DFT-PBE gives orthorhombic CoB (#62) a longest Co–X distance (X = first-shell neighbor) of 2.149 Å.

DFT-PBE predicts that Ga3AlO6 (Cm) (+3% biaxial strain in the (001) plane) has a V/N of 11.1 A^3/atom.